Simulation summary

At the PBEsol level, NiRhAl2 [Fm-3m] shows a volume of 12.6 Å³ per atom.
According to MACE-MPA-0 (machine-learned potential), BaSrAl4O8 [P1] has a volume of 15.0 Å³ per atom.
At the MS-PBEl level, TiAuIn2 [P4/mmm] shows a volume of 19.0 Å³ per atom.
At the SevenNet-0 (machine-learned potential) level, trigonal Nb₂CuCS₂ [P3m1, trigonal] (at 2.5 GPa) shows a volume of 14.6 Å³ per atom.